Computed values

DFT-HSE06 predicts that NaCdSb (space group Pnma, orthorhombic) has a calculated minimum direct band gap of 0.63 eV. DFT-r2SCAN gives Ho3Mg2P4 (space group R-3m) (remark: 4f moments left out) a magnetic moment of 0.00 μB/atom. phonons alone in r²SCAN, at 300 K gives RbIrSn$_2$ (space group Cmcm, orthorhombic) an electron mean free path λ at 300 K (r2SCAN) of 4.1 nm. an optimally tuned hybrid with spin-orbit coupling predicts that Sr$_3$CaNb$_2$O$_9$ (space group P$\bar{3}$c1, trigonal) has a calculated band-gap energy of 5.29 eV.